First-principles data

At the r²SCAN level, monoclinic YLuTa2O8 (C2, no. 5) (+3% uniaxial strain along [010]) shows a volume of 12.3 Å³ per atom.
At the r²SCAN level, cubic CuHf (Pm-3m, no. 221) (remark: doubtful) shows a density of states within about 0.2 eV of the Fermi level of 1.498 states/eV per atom.
At the r²SCAN level, tetragonal HfSiO4 (hafnium silicate) (P-421m, no. 113) (at 5 GPa) shows a calculated smallest direct gap of 3.720 eV.
At the r²SCAN level, SnSi2Ge3 (Cc) shows a formation energy of 0.04 eV per atom.